Crystal, Case, Functional, Remark, Result
hydroxylated h-La2O3(0001) with 10.0 OH nm⁻², "MoOCl4 adsorbed, 1.20 nm² cell", optB88-vdW//r2SCAN+rVV10, "not checked against measurements; includes a surface proton's move; the adsorbed molecule has a nearly broken bond; the slab has a lower form; the surface has many forms, and lower ones may exist", molecular adsorption energy (negative if bound) -3.18 eV
clean Cu(100), "reaction [C6H5N]H* + Hf(NMe2)4 → [C6H5N]Hf(NMe2)3* + HNMe2 (Hf(NMe2)4 = tetrakis(dimethylamido)hafnium) at a full inhibitor layer of aniline (bound by aniline → C6H6N* + ½ H2; 3.9 per nm²), less one molecule per cell,, 1.01 nm² cell, gas at 10 Pa", transition-state theory on optB88-vdW//r2SCAN+rVV10, not checked against measurements; with estimated vibrations, log10 of the rate constant of the reaction from the adsorbed state in s⁻¹ (250 °C) -2.5